First-principles data

| Compound | Space group | System | Method | Density of states N(E) averaged over approximately EF ± 0.4 eV [states/eV per atom] |
|---|---|---|---|---|
| Au4Al | R-3m | Ga substituting for Al, 1 in 7 | PBEsol | 0.314 |